Q: What does vdW-DF-C09 give for Hg3Zn3SeS3Te2 (Cm) (remark: doubtful: it includes the strain energy of another functional's geometry)?
A: The mixing energy relative to Hg$_3$Zn$_3$Se$_4$Te$_2$ and Hg$_3$Zn$_3$S$_4$Te$_2$ in the Cm structure is -0.337 meV atom⁻¹.